{"formula": "C10H10N2O8S2Zn", "sg": "P-1", "xc": "r²SCAN+rVV10 shifted to the HSE06 gap", "n (λ = 589 nm, E at 19° to a)": 1.56, "index of refraction at 589 nm for light polarized perpendicular to the ab-plane": 1.81, "refractive index at 589 nm for light polarized at 22° to b": 1.92}
{"formula": "C30H16CuN6O2", "sg": "P-1", "xc": "r²SCAN+rVV10 shifted to the HSE06 gap", "n (λ = 589 nm, E at 37° to a)": 1.16, "refractive index (589 nm, 42° from c)": 2.07, "refractive index at 589 nm for light polarized at 24° to b": 2.34}